| Crystal | Space group | Case | Method | Remark | Result | experiment |
|---|---|---|---|---|---|---|
| PbCdSn2Se4 | P-1 | Sb substituting for Pb, 1 in 4 | r²SCAN+SOC | doubtful: it includes the strain energy of another functional's geometry | energy of substitution 1.44 eV | - |
| ZnSe | R3m | (11-20) face, 10.0-Å-thick slab | r2SCAN | - | surface energy per unit area 0.40 J/m² | ZnSe (F-43m): surface energy 0.6 J/m² ((110) face, fracture energy, fracture experiments) |
| Ca6Sc2Cu5Au3 | I4mm | - | r2SCAN | - | average DOS within approximately ±0.4 eV of the Fermi level 0.650 states/eV per atom; enthalpy of mixing ΔH_mix from the P4/mmm end members Ca3ScAu4 and Ca3ScCu4 -0.461 meV/atom | - |
| MgLaNi2Si2 | C2/m | - | r²SCAN-L | - | average DOS within approximately ±0.4 eV of the Fermi level 0.599 states/eV per atom | - |
| Zr2V3Al | R-3m | - | vdW-DF-cx | - | ΔHf -0.11 eV per atom | - |
| Sn2PtS4Se2 | Cm | - | HSE06+D3 | - | calculated band gap 1.92 eV | - |
| La3Au2Si4 | C2/m | (001) surface, 8.3 Å film | HSE06 | - | average DOS within approximately ±0.2 eV of the Fermi level 0.409 states/eV per atom | - |
| wurtzite BP | - | (10-10) face, 8.3-Å-thick slab | r2SCAN | - | electron affinity 4.39 eV | - |
| Lu4B3C4 | P2/m | Se substituting for C (site 2 of 2), 1 in 16 | r2SCAN | - | average DOS within approximately ±0.4 eV of the Fermi level 0.194 states/eV per atom | - |
| Co2Pd2Ni | R3m | (11-20) face, 7.8-Å-thick slab | PBEsol | - | workfunction 4.69 eV | - |
| MnPtCu2 | I4/mmm | (100) surface, 3.7 Å film | r²SCAN+rVV10 | - | calculated band gap 0.00 eV | - |
| Ag2HgGeSe2Te2 | C2 | - | GW (G0W0 from HSE06) | - | calculated maximum gap around the Fermi energy 0.423 eV; calculated E_gap (HOMO-LUMO) 0.423 eV | - |
| ZrSn2S6 | P-31m | freestanding sheet, 3-layer-thick film | LDA | - | ionization energy 6.90 eV | - |
| Sn3Si5C6Ge2 | P1 | nitrogen atom occupying a carbon lattice site (site 4 of 6), 1 of 12 replaced | HSE06 | - | average DOS within approximately ±0.4 eV of the Fermi level 0.074 states/eV per atom | - |
| ScAgZn2 | Fm-3m | neutral silver-site vacancy, 32-atom host supercell, chemical potentials taken from the elemental phases | HSE06 | doubtful: it includes the strain energy of another functional's geometry | formation energy 2.04 eV | - |
| BaHfS3 | Cmcm | - | HISS | doubtful | mh* (harmonic average over directions) 0.516 mₑ | - |
| HfWTi2O8 | Cmmm | - | SevenNet-l3i5 (machine-learned potential) | - | volume 11.6 A^3/atom | - |
| AgAl3AsPTe2 | I212121 | - | HSE06 | - | calculated band gap 1.37 eV | - |
| TaTiWMo5 | P42/mmc | - | MACE-MPA-0 (machine-learned potential) | - | volume 16.1 A^3/atom | - |
| FeCuSb2O6 | R3 | - | PBEsol | - | ΔHf -1.17 eV per atom | - |
| Mg2MnCl6 | - | neutral chlorine-site vacancy (next to 1 Mg and 2 Mn) in a sheet, 27-atom host supercell | r²SCAN+rVV10 | doubtful | electron affinity 3.50 eV | - |
| Ta2WMn | Fm-3m | (110) face, 6.6-Å-thick slab | HSE06 | - | calculated band gap 0.00 eV | - |
| Cr8Co | I4/mmm | - | PBEsol | - | ΔHf 0.07 eV per atom | - |
| ZrAgAl | Cmcm | - | HISS | - | calculated band gap 0.00 eV | - |